Simulation summary

compound; symmetry; system; theory; remark; quadrupole coupling eQVzz/h of ²⁷Al [MHz]; net spin on the atom (in its Voronoi cell) [electrons]
aluminium nitride (AlN); -; complex formed by C substituting for N and a vacancy on the Al sublattice, charge -1, spin 1/2, about Cs symmetry, nucleus: Al with 4 N at 1.80 to 1.91 Å, 3.79 Å from the atom with the most spin, mean of 2 alike; r2SCAN on HSE06 geometries; this charge is never the stable one; -7.82; -0.001
α-Al2O3; R-3c; As on Al's site, charge -1, spin 1/2, about C3 symmetry, nucleus: Al with 6 O at 1.87 to 1.98 Å, 3.19 Å from the atom with the most spin; PBEsol on HSE06 geometries; -; 2.16; 0.012